Simulation summary

Q: What does PBEsol give for a lithium substitutional on indium (Li_In) in bixbyite In2O3 (C2-symmetric In site, q = +1, 1 unpaired electron(s))?
A: The shortest Li–O distance around Li (×2) is 2.00 angstrom, the spring constant along the Li–O axis for each of the 2 nearest O atoms is 1.2 eV/Å², the distance from Li to each of its 3rd to 4th closest O neighbors is 2.16 angstrom, the Li–O stretching force constant for the 3rd to 4th nearest O atoms is -0.3 eV/Å², the 5th to 6th shortest Li–O interatomic distance is 2.26 angstrom and the bond-stretching force constant k between Li and its 5th through 6th closest O atoms is 0.5 eV/Å².